Simulation summary

transition-state theory on CCSD(T)//PBE0-D3(BJ) with Lindemann falloff run on the gas-phase reaction PtO2 → Pt + O2 (remark: the same calculation in ωB97M-V missed its lab check on main-group rates) finished: log10 of the rate constant in s⁻¹ (300 °C, in 100 Pa of N2) = -25.9
transition-state theory on r2SCAN+rVV10 run on Si40O40N18C10H14 model of amorphous SiOCN with 11 at.% hydrogen, reaction Si-N + H2O → Si-OH + H-N of one molecule with one Si-N bond, N bound to 3 Si is displaced from Si with 2 O and 2 N ligands, at a single representative 1.76 Å bond forming Si–N–Si angles of 119° and 124° (remark: not checked against measurements; the glass is a bond-switching model; may be several orders of magnitude too high; no tunnelling or back reaction) finished: log10 of the rate constant in s⁻¹ (once the molecule is beside the bond, 25 °C) = -21.7